Q: What does r²SCAN+rVV10, against HSE06's band edges give for an interstitial Zn atom in cubic Cd8Te7Se (F-43m, no. 216)?
A: The defect's donor level, below the conduction-band bottom is 0.25 eV and the defect's deepest level, from the nearer band edge is 0.25 eV.

Q: What does r²SCAN+rVV10 give for tetragonal Ag2CuAsSe4 (102) (I-42m, no. 121)?
A: The work function is 5.55 eV.

Task: estimate the r2SCAN result for orthorhombic HfTiRe (013) (Imma, no. 74).
Answer: work function 3.88 eV

Task: estimate the r2SCAN result for hexagonal InMo3Te3 (10-10) (P63/m, no. 176).
Answer: adsorption energy of H by r2SCAN 0.48 eV, adsorption energy of N by r2SCAN 1.03 eV and adsorption energy of H less that of N by r2SCAN -0.558 eV

Task: estimate the the study of doping limits (r²SCAN+rVV10, against HSE06's band edges) result for rhombohedral CdGaSbTe (R3m, no. 160).
Answer: p-type doping limit above the valence-band top -0.05 eV and n-type doping limit below the conduction-band bottom -0.37 eV

Q: What does r²SCAN+rVV10 give for tetragonal ZrWO4 (I41/amd, no. 141)?
A: The shear modulus is 138 GPa and the Young's modulus is 357 GPa.

Q: What does r2SCAN give for orthorhombic GdNi2Ga (Pna21, no. 33)?
A: The shear modulus is 41 GPa and the Young's modulus is 111 GPa.

Q: What does r²SCAN+rVV10 give for orthorhombic Cu6InGe (Pmm2, no. 25)?
A: The net magnetic moment is 0.00 μB per atom.

Q: What does r2SCAN give for the (110) surface of MgIrO4 (P2/c)?
A: The adsorption energy of whole H2 in r2SCAN is -0.20 eV.

Task: estimate the r²SCAN+rVV10 result for the (001) surface of InSbSe (C2/m).
Answer: surface energy 0.15 J/m²

Task: estimate the r2SCAN result for hexagonal MnNi3Ge2 (P63/mmc, no. 194).
Answer: bulk modulus 150 GPa

Task: estimate the r2SCAN result for orthorhombic MnCoSi (Pnma, no. 62).
Answer: net magnetic moment 1.32 μB per atom

Task: estimate the HSE06 result for triclinic Cu8Ga7OsO16 (P1, no. 1).
Answer: calculated band gap 0.88 eV

Q: What does r²SCAN+rVV10 give for sulvanite-type Cu3VTe4 (P-43m)?
A: The calculated least direct gap is 1.00 eV.

Q: What does r2SCAN give for the (111) surface of Ti5Ge4 (Pnma)?
A: The work function is 4.30 eV.

Q: What does HSE06 give for triclinic Cd2V2O7 (P-1, no. 2)?
A: The calculated band gap is 4.16 eV.